- half-Heusler BiCuMg [F-43m], ε_biax = +1.5% in the (110) plane: PET-OMAD-S (machine-learned potential) energy difference ΔE with respect to the unstrained lattice 3.056 meV per atom, average in-plane stress (σxx + σyy)/2 (tensile > 0) 1.504 GPa